| compound | space group | theory | density of states within about 0.4 eV of the Fermi level [states/eV per atom] |
|---|---|---|---|
| Zr6CoSe2 | P31m | HSE | 0.489 |